DFT results

Crystal & Symmetry & Functional & Remark & Result \\
\hline
rhombohedral CsRbGa2H8 & No. 166 & r2SCAN shifted to the HSE06 gap & - & zero-frequency electronic refractive index 1.60; high-frequency dielectric constant 2.57; index of refraction at 589 nm 1.63; birefringence Δn at long wavelengths 0.005; birefringence at 589 nm 0.005; Abbe number 32 \\
tetragonal BaMgPdGe2 & No. 119 & r2SCAN meta-GGA & - & heat of formation -0.6 eV per atom \\
monoclinic CsTlZnF4 & No. 11 & r2SCAN meta-GGA & - & conduction-band effective mass 0.72 m_e \\
triclinic Fe7Ga12 & No. 2 & r2SCAN meta-GGA & - & net magnetic moment μ 0.8 μ_B/atom \\
tetragonal Ba2Zn3In4Al & No. 115 & r2SCAN meta-GGA & metallic, and in good metals electrons carry most of the heat & ratio of bulk modulus to shear modulus 2.05; longitudinal sound velocity v_L 3.57 km s⁻¹; v_t 1.94 km s⁻¹; average sound velocity 2.17 km s⁻¹; Θ_D 219 K; minimum phonon thermal conductivity 0.48 W/m·K \\
monoclinic Ti8V2Ir & No. 12 & r2SCAN meta-GGA & - & bare plasma frequency ω_pl 2.31 eV; RMS Fermi velocity 2.10 ×10⁵ m/s; ρ_0λ product 21.3 ×10⁻¹⁶ Ω m²; ω_p,min 2.07 eV; maximum plasma frequency 2.55 eV; figure of merit ρλ along the optimal transport axis 17.6 ×10⁻¹⁶ Ω m² \\
triclinic PdScF6 & No. 2 & HSE06 hybrid DFT & - & calculated minimum direct band gap 2.79 eV \\
Cu2HfBr6 & R-3 & r2SCAN+rVV10 shifted to the HSE06 gap & - & n(E ⊥ c) at 589 nm 2.32; refractive index n_c at 589 nm 2.20 \\
tetragonal LaMg2PtSi & No. 107 & r2SCAN meta-GGA & metallic, and in good metals electrons carry most of the heat & ratio of bulk modulus to shear modulus 2.15; longitudinal sound velocity v_L 4.50 km s⁻¹; v_t 2.41 km s⁻¹; average sound velocity 2.70 km s⁻¹; Θ_D 288 K; minimum phonon thermal conductivity 0.67 W/m·K \\
tetragonal V5Mo4Zn & No. 123 & r2SCAN meta-GGA & - & cell volume per atom 14 Å3/atom \\
cubic K2IrH6 & No. 225 & r2SCAN meta-GGA & - & distance to the convex hull 189 meV per atom; atomization energy per atom 2.77 eV per atom; mass density 3.35 g/cm^3; formation energy with SOC -0.233 eV per atom \\
tetragonal LaRhSb & No. 109 & r2SCAN+rVV10 & - & C11 133 GPa; C12 69.0 GPa; C13 88.2 GPa; C33 162 GPa; C44 27.9 GPa; C66 25.0 GPa \\
tetragonal ZrZnGe & No. 139 & r2SCAN meta-GGA & - & compression modulus 118 GPa \\
monoclinic Zr3Te4 & No. 12 & r2SCAN+rVV10 & - & density of states at the Fermi energy 0.51 per eV per atom \\
Cu4Te3S & Pmn21 & r2SCAN meta-GGA & - & heat of formation -0.1 eV per atom \\
YSn2Te4 & Cmcm & r2SCAN+rVV10 & - & average imaginary part of the interband relative permittivity (800–2500 nm) 7.2 \\
orthorhombic NiSbF & No. 59 & r2SCAN meta-GGA & - & electric field gradient V_zz at Ni -1.95 ×10²¹ V/m²; Ni-site field-gradient asymmetry parameter 0.91; magnitude of the Ni quadrupole coupling constant 7.64 MHz; highest ν_NQR(Ni) 4.32 MHz; electric field gradient V_zz at Sb -27.8 ×10²¹ V/m²; Sb-site field-gradient asymmetry parameter 0.97 \\
triclinic MoSb2O6 & No. 2 & r2SCAN meta-GGA & - & r2SCAN band gap without spin-orbit coupling 1.75 eV \\
rhombohedral MgNiTi(PO4)3 & No. 161 & r2SCAN+U & - & cell volume per atom 12 Å3/atom \\
tetragonal Ni7GeAs2 & No. 139 & r2SCAN meta-GGA & - & heat of formation -0.2 eV per atom \\
rhombohedral Cs2PbZr3O8 & No. 160 & HSE06 hybrid DFT & - & calculated minimum direct band gap 4.71 eV; calculated E_g (with SOC) 4.54 eV; calculated smallest same-k valence-to-conduction gap with SOC 4.57 eV \\
rhombohedral Ag3NSeO3 & No. 161 & r2SCAN meta-GGA & - & m_e* (DOS) 0.47 m_e; 300 K effective density of conduction-band states N_C 8.1e+18 cm⁻³; energy offset of the second conduction band from the first 2.98 eV; effective hole mass 2.3 m_e; density-of-states mass m_d* for holes 5.7 m_e; effective valence band density of states (300 K) 3.4e+20 cm⁻³ \\
trigonal LaMgRh2Si2 & No. 164 & r2SCAN meta-GGA & - & 450 nm reflectance 44 %; 550 nm reflectance 48 %; 633 nm reflectance 43 %; 650 nm reflectance 43 % \\
Ba6Ge2I3Cl & C2/m & r2SCAN+rVV10 & - & cell volume per atom 41 Å3/atom \\
orthorhombic Pd8Al2Sn & No. 71 & r2SCAN meta-GGA & - & density of states at the Fermi energy 0.31 per eV per atom \\
tetragonal CaMg8Ga4 & No. 139 & r2SCAN meta-GGA & - & cell volume per atom 21 Å3/atom \\
monoclinic Ba3Ir2Sn4 & No. 12 & r2SCAN meta-GGA & - & average imaginary part of the interband relative permittivity (800–2500 nm) 20 \\
monoclinic Y3Pt4Ga7 & No. 12 & r2SCAN meta-GGA & - & calculated bandgap energy 0.0 eV \\
Cu3Au-type HfPt3 & - & r2SCAN meta-GGA & - & electric field gradient V_zz at Hf 0.00 ×10²¹ V/m² \\
triclinic Ag2CdZn3Ga2S8 & No. 1 & r2SCAN meta-GGA & - & electric field gradient V_zz at Cd -1.86 ×10²¹ V/m²; Cd-site field-gradient asymmetry parameter 0.58 \\
monoclinic Tl2Ac2PaS6 & No. 12 & r2SCAN+rVV10 & - & net magnetic moment μ 0.1 μ_B/atom \\
orthorhombic RhF4 & No. 43 & r2SCAN meta-GGA & - & effective valence band density of states (300 K) 5.3e+20 cm⁻³; E(VB) − E(VB−1) in the spin channel of the valence-band maximum 0.00 eV; magnitude of the VBM offset between spin channels 0.32 eV \\